First-principles data

We ran r2SCAN+D3(BJ) on Ca3Zn2Ge4 (C2/m) and found that its ΔE_f is -0.58 eV per atom.

When YSc₃Al₂N₆ (Cm) is calculated with DFT (r2SCAN), the computed bandgap energy is 0.87 eV.

When niobium substituting for tantalum in TaRhSi (Pnma) (substituted fraction x = 1/8) is calculated with DFT (r2SCAN) (remark: doubtful: the average over energy may be far from the value at the Fermi level itself, and can even change the other way), the density of states within about 0.4 eV of the Fermi energy is 0.308 states/eV per atom.

When a neutral vacancy on the selenium sublattice (site 7 of 8) in Nb₂WMoSe₈ (P1) (24 atoms/cell) is calculated with DFT (r2SCAN) (remark: doubtful: the average over energy may be far from the value at the Fermi level itself, and can even change the other way), the density of states within about 0.4 eV of the Fermi energy is 0.340 states/eV per atom.

When a (001) slab of HfFeGe (P4/nmm) (18.7 Å thick film) is calculated with hybrid DFT (HSE06) (remark: doubtful: it includes the strain energy of another functional's geometry), the specific surface energy is 1.11 J/m2.

When ruthenium substituting for titanium in 1T-titanium disulphide (substituted fraction x = 1/9) is calculated with MS0 (remark: doubtful: the moment doesn't fit the electron count, so bands are partly filled on this k-mesh), the net spin magnetic moment per cell is 1.801 μ_B and the largest single-site spin moment (m_max) is 0.990 μ_B.

We ran SG4 on a (010) slab of In₂BiTe (Cmcm) (8.9 Å thick film) (remark: doubtful: it includes the strain energy of another functional's geometry) and found that its specific surface energy is 0.30 J/m2.

We ran rev-vdW-DF2 on a neutral vacancy on the sulfur sublattice (next to 2 Sn and 1 Ti) in TiSn₂PtS₈ (P2/m) (relative to the pure elements, supercell of 24 atoms) (remark: doubtful: it includes the strain energy of another functional's geometry) and found that its formation energy is 1.20 eV.